First-principles data

Calculations on AlBrCl(ads) → AlBr(ads) + Cl(ads) on Al-terminated Al3Ta(110) with harmonic transition-state theory on RPBE//rev-vdW-DF2 yield a log10 k_f(200 °C) in s⁻¹ of 7.2, a log10 k_f(300 °C) in s⁻¹ of 8.1 and a log10 k_f(400 °C) in s⁻¹ of 8.8.

With ωB97M-V/SMD//B3LYP-D4 with no outer waters, we obtain for [In(HPO4)(H2O)5]+ in water (octahedral, singlet, ligand bound by 1 phosphoryl O, protonated at phosphoryl O; ligand, in any protonation state: phosphate) a HOMO level of -10.073 eV, a LUMO energy level (E_LUMO, potentially a diffuse state) of 0.011 eV, an implicit-solvent free energy of solvation of -595.7 kJ mol⁻¹ and a dipole moment about the center of mass of 29.12 D.

With r2SCAN with semicore states, we obtain for a Zn atom (bonded to 4 O at 1.85 to 2.05 Å) in non-crystalline In–Ga–Zn oxide with [In]:[Ga]:[Zn] = 1:2:1 (quenched sample no. 4, free of defects) (remark: such values missed their lab check; a learned potential made the glass; the sign means little, as η is near 1) a C_Q(⁶⁷Zn) of 23.1 MHz.

Calculations on a selenium substitutional on oxygen in m-HfO2 (on O bonded to 3 Hf at 2.08 Å on average, magnetization 1 μB per cell at charge +1 and 0 μB per cell at charge 0) with DFT (r2SCAN) (remark: it has rearranged away from the named sites; one charge is never the lowest (negative U); such barriers missed their lab check, and real ones can be far lower) yield a Marcus activation energy for electron capture by the defect in charge state +1 of 1.32 eV.

With optB88-vdW//r2SCAN+rVV10, we obtain for an inhibitor layer of hexafluoroacetylacetone (enol) (bound by Hhfac → C5HO2F6* + ½ H2) on clean Mo(110) (1.54 nm² supercell) (remark: r2SCAN+rVV10 missed its lab check on layers' densities and losses) a mean reaction energy of the molecules added between 0 and 0.7 per nm² of -3.94 eV, a mean reaction energy of the molecules added between 0.7 and 1.3 per nm² of -3.97 eV, a mean reaction energy of the molecules added between 1.3 and 2 per nm² of -3.54 eV, a mean reaction energy of the molecules added between 2 and 2.6 per nm² of -2.66 eV and a mean reaction energy of the molecules added between 2.6 and 3.3 per nm² of 1.68 eV.

Calculations on the isolated neutral In–Os diatomic system (interaction energy as a fraction of the bare internuclear repulsion, lowest state identified) with scalar-relativistic r2SCAN (remark: not checked against measurements; lacks spin-orbit coupling, which matters here) yield a screening function at an interatomic distance of 1.1 Å of 0.00374, a screening function at an interatomic distance of 1.2 Å of 0.00264, a screening function at an interatomic distance of 1.3 Å of 0.00186, a screening function at an interatomic distance of 1.4 Å of 0.00131, a screening function at an interatomic distance of 1.5 Å of 0.000916 and a screening function at an interatomic distance of 1.6 Å of 0.000624.

Calculations on the gas-phase dissociation GaF3(SMe2) → GaF3 + Me2S with r2SCAN-D4//ωB97X-D3(BJ) (remark: not checked against measurements) yield a bond strength (BDE, 0 K) of 1.43 eV.

Calculations on an O atom (neighbours Ga at 1.86 Å (which has 3 O), Zn at 1.98 Å (4 O), Zn at 2.14 Å (4 O), Zn at 2.22 Å (4 O); 2.78 Å from the defect) at an O vacancy (charge +1; the missing O was bonded to 1 Ga and 2 Zn; nearest metals Ga at 1.7 Å, Zn at 1.9 Å, Zn at 2.3 Å, Zn at 3.3 Å and Zn at 3.6 Å) in a-GaZnO (Ga:Zn = 1:5) with LAK on r2SCAN geometries (remark: a learned potential made the glass; the structure isn't a minimum in HSE06; this form is never the stable one in HSE06) yield a site-projected s spin magnetisation (PAW sphere) of 0.004 electrons and an atomic p spin population (PAW sphere) of 0.062 electrons.

Calculations on the aqueous cleavage of the Si-O bond of Si(OH)3-OH by HF with HCl (associative mechanism, not the lowest pathway located, 3 additional explicit waters, preformed etchant complex at 1 mol/L) with r2SCAN-D4/SMD//B3LYP-D4 (remark: this method missed its lab check) yield a Gibbs free energy of activation ΔG‡ at 25 °C for the greatest climb from the reactants or any previously reached minimum of 56.8 kJ mol⁻¹.

With HISS, we obtain for a two-Al-backed O dangling-bond trap near the amorphous Al2O3/single-layer MoS2 interface (1.7 Å into the amorphous Al2O3 from interface 1, Fermi level at the VBM of monolayer MoS2, against H2 molecules) (remark: one site in one model; not checked against measurements) an E_form(q = 0) with respect to the H-passivated site of 3.31 eV and an E_form(q = -1) with respect to the H-passivated site of 3.59 eV.

With binary-encounter-Bethe (BEB) theory on Hartree-Fock orbitals with an ωB97M-V threshold, we obtain for gaseous V(NH2) (name: amidovanadium) (remark: not checked against measurements; Hartree-Fock's electronic state may differ from DFT's) a peak total electron-impact ionisation cross-section of 7.05 Å² and an incident electron energy at maximum ionization cross section of 66 eV.

With DFT (r2SCAN), we obtain for a Zn atom (neighbours O at 1.91, 1.99, 2.04 and 2.13 Å; nearest metal Ga at 2.91 Å; 2.12 Å from the defect) at an O vacancy (charge +2; the missing O was bonded to 2 In and 2 Zn; nearest metals Zn at 2.1 Å, In at 2.3 Å, In at 2.4 Å, Zn at 2.6 Å and Ga at 3.2 Å) in InGaZnO4 with an amorphous structure (remark: not checked against measurements; a learned potential made the glass; without the cell's charged background, about 0.2 eV higher per unit of positive charge; with the core hole its sign may differ) a Zn 1s binding energy shift without final-state effects, relative to the Zn average in the defect-free film of 0.52 eV and a Zn 1s binding energy shift without final-state effects, relative to the same atom in the absence of the defect of 0.81 eV.

With RPBE on rescaled r2SCAN geometries, we obtain for a freestanding 1.23-nm-thick (111)-oriented thin film of CoSi2 [Fm-3m] (12-atomic-layer slab, Si-terminated on both sides, unrelaxed spacing of 0.77 Å to the subsurface Co layer) a Fermi-level DOS per atom of 0.641 states/(eV atom).

With PBE0-D3(BJ)//ωB97X-D3(BJ), we obtain for the gas-phase ion-pair formation e⁻ + ZnMe(SMe) → Zn(SMe)⁺ + CH3⁻ + e⁻ (remark: not checked against measurements) a thermodynamic threshold (T = 0 K) of 10.86 eV.

With ωB97M-V/SMD//B3LYP-D4, we obtain for the second intermediate in the aqueous cleavage of the Si-O bond of Si(OH)3-OSn(OH)3 (a cluster model of a silicate of Sn) by water (helped by H3PO4) (3 further explicit waters, etchant at 1 mol/L, associative path; at this point: adduct) a Wiberg index of the scissile Si–O bond to the leaving group of 0.63, a partial charge on the central Si from IAO population analysis of 1.90 e and a charge of the departing O atom in the intrinsic atomic orbital basis of -0.87 e.

Calculations on tetragonal (P42/nmc) Hf0.5Zr0.5O2:Mg with Mg at a cation-site fraction of 3.12% and compensating V_O at an O-site fraction of 1.56% (lattice-matched to the polar phase's (111) plane under 0% biaxial strain, own minimum-energy orientation, cation disorder from a single Zr16Hf15MgO63 SQS) with HSE06 on r2SCAN+rVV10 geometries (remark: not checked against measurements) yield a highest occupied level relative to that of the polar Pca2_1 film, aligned at the anions of -0.11 eV and a conduction-band-minimum shift from the polar Pca21 film's value, anion-aligned of 0.41 eV.

With rev-vdW-DF2, we obtain for c-C(CH2CH3)CH2CH2CH2CH2CH/Ru(10-15) (remark: this method missed its lab check on binding energies) a Gibbs free energy change on adsorption (harmonic) at 200 °C and 10 Pa of -0.81 eV, a Gibbs free energy change on adsorption (harmonic) at 300 °C and 10 Pa of -0.52 eV and a Gibbs free energy change on adsorption (harmonic) at 400 °C and 10 Pa of -0.23 eV.

Calculations on an In atom (bonded to 6 O at 2.16 to 2.36 Å) in In2O3 with an amorphous structure (quenched sample no. 4, free of defects) with DFT (r2SCAN) (remark: such values missed their lab check, which had only other elements; a learned potential made the glass) yield a ¹¹⁵In NQCC (C_Q) of 190 MHz and a η_Q of 0.52.

With rev-vdW-DF2, we obtain for Al(acac)Cl adsorbed on Al/Ni-terminated NiAl(110) (acac: acetylacetonate) (remark: this method missed its lab check) a ΔE_f (vs. Al(s), CH4(g), H2O(g), HCl(g), H2(g)) of 1.00 eV.

Calculations on wurtzite AlN with Zn on 12.5% of the cation sites and Mo on 4.17% of the cation sites (stress-free, one quasi-random Al40Zn6Mo2N48 cell, lowest unconstrained path found for polarization reversal in 48 formula units) with DFT (LDA) (remark: not checked against measurements) yield a polarization switching barrier of 88.6 meV per formula unit.

Calculations on Al_Zn at the 180° domain wall parallel to (10-10) in hexagonal wurtzite ZnO (inversion domain boundary of zigzag IDB* type, charge state +1, wall area per defect 101 Å²) with r2SCAN+rVV10 (remark: not checked against measurements; uncorrected for its images' field, which can attract the wall) yield a defect-to-DW binding energy (positive means attraction) of 0.118 eV and a magnitude of the energy change of the defect from one domain to the other of 0.000 eV.

Calculations on a substrate-free ZrO2 film 6 cation layers thick, cut parallel to the (001) plane of the tetragonal P42/nmc crystal (indexing cell 3.6 Å × 3.6 Å × 5.2 Å, NH3 uptake of 1 per 26 Å² per side) with HSE06 on r2SCAN+rVV10 geometries (remark: not checked against measurements; the film left that phase as it relaxed, and what it became depends on the search; sensitive to the arrangement of H; the k-mesh can miss a band edge) yield an IP (surface with the higher vacuum level) of 6.65 eV, an IE (lower-E_vac face) of 6.61 eV, an electron affinity of the surface with the higher vacuum level of 1.84 eV, an electron affinity of the surface with the lower vacuum level of 1.80 eV and a calculated electronic band gap (counting any surface states) of 4.8 eV.

Calculations on the second transition state in the aqueous oxidation of the Ge-Si bond of Ge(SiH3)(OH)2-SiH3 (a cluster model of SiGe) by H2O2 with H3O⁺ (3 further explicit waters, etchant at 1 mol/L, its parts already together, multistep oxidation; at this point: Ge-Si breaks) with B3LYP-D4/C-PCM yield a Ge–Si distance to the leaving group of 2.674 Å and an imaginary-mode frequency ν_i (magnitude) of 218 cm^-1.

With LAK, we obtain for Li2AgAl [F-43m] (r2SCAN lattice parameters and atomic positions) a product of bulk resistivity and electron mean free path, ρ₀λ, for constant mean free path of 8.85 ×10⁻¹⁶ Ω m².